{"formula": "amorphous InGaZnO4 of low density (5.24 g/cm³)", "case": "In atom (with a share of the trapped electrons; neighbours O at 2.17, 2.23, 2.25 and 2.35 Å; nearest metal Ga at 2.70 Å; 1.94 Å from the defect) at an O vacancy (charge 0; the missing O was bonded to 1 In, 1 Ga and 1 Zn; nearest metals Ga at 1.5 Å, In at 1.9 Å, Zn at 3.0 Å, Zn at 3.4 Å and Zn at 3.7 Å)", "xc": "LAK ΔSCF on r2SCAN geometries", "remark": "not checked against measurements; a learned potential made the glass", "core-level In 3d binding-energy shift (relative to its element's mean in the defect-free film) [eV]": 0.22}